hybrid DFT (HSE06) predicts that CaAg2 (P6/mmm) has a calculated bandgap energy of 0.00 eV.
SevenNet-l3i5 (machine-learned potential) predicts that KAgGaBO$_{4}$ (I$\bar{4}$, no. 82) has a bulk modulus K of 113 GPa.